Simulation summary

Al$_3$NiHf$_2$ [#166]
functional: DFT-LDA
remark: doubtful: it includes the strain energy of another functional's geometry
enthalpy of formation: -0.54 eV atom⁻¹

Li2SnF6 [P321], +1% biaxial strain in the (10-10) plane
functional: HSE06 hybrid DFT
conduction-band effective mass: 0.75 mₑ

Ni$_3$Se [#63]
functional: AM05
computed VBM–CBM gap: 0.00 eV

CdPbSe$_2$ [#156], at 6 GPa
functional: HSE06 hybrid DFT
lattice parameter a: 4.163 Å
c: 23.73 Å
volumetric mass density: 6.679 g/cm3
mean NN distance: 2.670 Å
d$_{min}$(Cd–first shell): 2.553 Å
largest Cd–ligand distance in the first coordination shell: 2.611 Å

MgSr$_2$GeN [#11]
functional: PET-OMat-S (machine-learned potential)
enthalpy of formation: -0.55 eV atom⁻¹

C$_{34}$H$_{16}$ [#14]
functional: HSE06+D3
d$_{min}$(C–first shell): 1.080 Å
largest C–ligand distance in the first coordination shell: 1.458 Å

Ni7Ge [P-6m2], +3.6% biaxial strain in the (0001) plane
functional: PBEsol+DMFT
largest local d moment surviving at long times in the paramagnet: 0.358 Bohr magnetons
highest instantaneous on-site magnetic moment of the d electrons: 1.044 Bohr magnetons
quasiparticle mass enhancement: 2.076

La$_2$BaO$_4$ [#63], +1.5% uniaxial strain along [100]
functional: r2SCAN0
computed VBM–CBM gap: 5.06 eV

Zn$_2$Pb$_2$Se$_3$Te [#156]
functional: PET-OMat-S (machine-learned potential)
cell volume per atom: 32.0 Å^3/atom

La2TaNbO8 [C2], +1.6% biaxial strain in the (100) plane, other dimensions held
functional: HSE06 hybrid DFT
computed VBM–CBM gap: 5.47 eV

C$_{13}$H$_{16}$Ru [#2], at 8 GPa
functional: r2SCAN+D3(BJ)
remark: without LO-TO splitting
highest optical phonon frequency at Γ: 3292 cm^-1

NbTaIn$_2$O$_8$ [#3]
functional: DFT (PBEsol)
computed VBM–CBM gap: 3.35 eV

C$_3$H$_6$CrN$_2$O$_6$ [#11]
functional: MS1
computed lowest direct band-gap energy E$_{dir}$: 1.625 eV

Al$_9$NiMoTa [#146], at 5 GPa
functional: DFT (PBEsol)
N(E) within ~0.4 eV of E$_F$: 0.453 states/eV per atom

C$_4$H$_5$N$_3$O$_2$ [#1], at 4 GPa
functional: BLYP+D3
remark: doubtful
conduction-band effective mass: 2.71 mₑ

Nb$_{13}$LiO$_{33}$ [#12], +1.5% shear strain between [100] and [010]
functional: HSE06 hybrid DFT
remark: doubtful: the cells may differ in a second way, such as a distortion that only some of them made, so their differences needn't come from the stated change
computed lowest direct band-gap energy E$_{dir}$: 3.762 eV
m$_h$* (harmonic average over directions): 7.375 mₑ
E$_{strained}$ − E$_{unstrained}$: 0.001 meV per atom

Ni$_2$PtPd$_5$Co$_4$ [#1], P1 order with 25% unlike pairs
functional: HSE06 hybrid DFT
remark: doubtful: the cells may be in different spin or electronic states, so their differences needn't come from the stated change
net spin moment: 1.02 μB per atom

Ti$_2$HfSSe$_5$ [#156]
functional: r2SCAN+D3(BJ)
N(E) within ~0.2 eV of E$_F$: 0.155 states/eV per atom

CsBrF2 [R-3m]
functional: DFT (PBEsol)
enthalpy of formation: -1.85 eV atom⁻¹

CaGeSe$_2$O$_8$ [#166], on the lattice of CaGeS2O8
functional: EV93
conduction-band effective mass: 0.49 mₑ

PdFe$_7$ [#139]
functional: EAM (force field)
Voigt–Reuss–Hill shear modulus: 75.23 GPa
Young's modulus (Voigt–Reuss–Hill average): 197.7 GPa
second-order elastic constant C$_{11}$: 304.7 GPa
second-order elastic constant C$_{12}$: 80.72 GPa
second-order elastic constant C$_{13}$: 148.3 GPa
second-order elastic constant C$_{33}$: 226.5 GPa

Al$_5$Fe [#189], spins alternating (0001) planes
functional: r2SCAN meta-GGA
N(E) within ~0.4 eV of E$_F$: 0.444 states/eV per atom
largest local magnetic moment (spin contribution): 1.745 Bohr magnetons
ΔE relative to the FM-initialized calculation: 7.77 meV per Fe atom

CaSrBa$_2$S$_4$ [#74]
functional: HSE06 hybrid DFT
volumetric mass density: 3.801 g/cm3
mean NN distance: 3.020 Å
lattice parameter a: 8.685 Å
b lattice parameter: 8.691 Å
c: 12.28 Å

ZrP2O6Cl2 [P-3m1]
functional: DFT-LDA
m$_h$* (harmonic average over directions): 5.393 mₑ